| Formula | Space group | Method | Result | experimental value |
|---|---|---|---|---|
| cubic Cd3BeTe4 | P-43m, no. 215 | r²SCAN+rVV10 | magnetization M 0.00 μB/atom | - |
| orthorhombic CaZn(AsO4)(OH) (calcium zinc arsenate hydroxide) | P212121, no. 19 | DFT (r2SCAN) | calculated density 4.33 g/cc; E_hull (compound itself excluded from the hull) -19 meV atom⁻¹; atomization energy per atom 4.52 eV atom⁻¹ | density 4.13 g/cm³ (austinite, natural mineral, specific gravity) |